- free-standing (112) slab of tetragonal (P42/nmc) Hf0.5Zr0.5O2 with 8 cation layers, hkl relative to a 3.6 Å × 3.6 Å × 5.2 Å cell, alternating Hf and Zr cation planes, each surface covered with 3 HF per 37 Å² cell: one-shot HSE06 on r2SCAN+rVV10 orbitals and geometries (remark: not checked against measurements; it may have no barrier to the lower form; sensitive to the arrangement of H; only metastable; the k-mesh can miss a band edge) EA (average of both surfaces) 1.77 eV